{"compound": "CeCs2Cl6", "space_group": "No. 164", "method": "the Bethe-Salpeter equation (on r2SCAN's bands)", "total oscillator strength density of the lowest-lying bright exciton [per nm³]": 0.14, "energy of the lowest singlet exciton relative to the lowest triplet [meV]": 2.6, "lowest singlet exciton binding energy from the Bethe–Salpeter equation [eV]": 1.884, "energy separation from S1 to the first bright excitonic state [meV]": 314}